Calculated properties

DFT (PBEsol) run on TiCoCu (space group I4mm), +2.4% biaxial strain in the (001) plane finished: lattice strain perpendicular to the (001) planes = -2.355 %
DFT (r2SCAN) run on ZrAl3-type MnPd3, -1.5% biaxial strain in the (001) plane finished: lattice strain perpendicular to the (001) planes = 2.171 %
hybrid DFT (HSE06) run on CuPN2 (space group I-42d), -2.4% biaxial strain in the (001) plane finished: lattice strain perpendicular to the (001) planes = 2.439 %
DFT (r2SCAN) run on Ca7Bi3O2 (space group I4/mmm), +2.4% biaxial strain in the (001) plane finished: lattice strain perpendicular to the (001) planes = -3.459 %
DFT (r2SCAN) run on Lu4CuIn3 (space group P4/mmm), +1.6% biaxial strain in the (001) plane finished: lattice strain perpendicular to the (001) planes = -2.066 %
DFT (r2SCAN) run on W2Ir4CuNi (space group P4/nmm), -1.5% biaxial strain in the (001) plane finished: lattice strain perpendicular to the (001) planes = 1.745 %
DFT (r2SCAN) run on Zr5TaGe4 (space group P4/m), +2% biaxial strain in the (001) plane finished: lattice strain perpendicular to the (001) planes = -1.910 %
DFT (r2SCAN) run on Hf2OCl5 (space group I4/mmm), +1% biaxial strain in the (001) plane finished: lattice strain perpendicular to the (001) planes = -0.259 %